Calculated properties

- Mn$_{2}$RhIr$_{5}$Zr$_{8}$ in Cm, No. 8: GGA-PBEsol mean distance between the manganese site and the 11 closest atoms 2.853 Å